Calculated properties

Crystal; Case; Method; Remark; Shortest Mg-Mg distance within the cluster [Å]; Shortest distance to a surface O atom [Å]; Net Hirshfeld spin moment on the cluster [μB]; Adhesion energy against the free cluster frozen in this shape (positive if bound) [eV]
supported Mg_4 cluster on bare m-HfO2(-111); most stable horizontal arrangement; r2SCAN+rVV10; the flat form isn't level; 2.92; 1.94; 0.3; 4.54